Simulation summary

compound	space group	theory	theoretical VBM–CBM gap [eV]
NbOsAs	F-43m	HSE06	0.94